Computed values

Crystal & Space group & System & Method & Result \\
\hline
MgTaNbO6 & P-421m & (100) surface, 4.7 Å film & HSE06@PBE & electron affinity χ 4.13 eV \\
GeSi$_{3}$TiV & C2, No. 5 & (100) surface plane, slab thickness = 4.2 Å & PBE & mean nearest-neighbour (NN) spacing 2.515 Å; slab thickness between the outermost nuclei 2.752 Å; separation of the closest pair of atoms 2.501 Å \\